At the harmonic transition-state theory on rev-vdW-DF2 level, the reaction MoO2Br2* + BH2* → MoO2Br* + BH2Br* on Mo(111) (remark: this method missed its lab check on barriers; only an estimate, as no saddle converged; a reactant or product has no intact minimum) shows a log10 of the forward rate constant in s⁻¹ (200 °C, per site at unit coverages) of -3.8, a log10 of the forward rate constant in s⁻¹ (300 °C, per site at unit coverages) of -0.9 and a log10 of the forward rate constant in s⁻¹ (400 °C, per site at unit coverages) of 1.1.

At the harmonic transition-state theory on r2SCAN+rVV10//rev-vdW-DF2 level, the MoCl2(a) + H(a) → MoCl(a) + HCl(a) reaction on the Si-terminated (10-11) slab of hexagonal MoSi2 (remark: the same calculation in rev-vdW-DF2 missed its lab check on barriers; a bond is so stretched that an adsorbate may be little more than its pieces; the saddle is only one stage's, and another may be higher; the path may not begin at the reactant's pose; DFT didn't follow the whole path) shows a log10 of the forward rate constant in s⁻¹ (200 °C, per site at unit coverages) of -2.1, a log10 of the forward rate constant in s⁻¹ (300 °C, per site at unit coverages) of 0.5 and a log10 of the forward rate constant in s⁻¹ (400 °C, per site at unit coverages) of 2.4.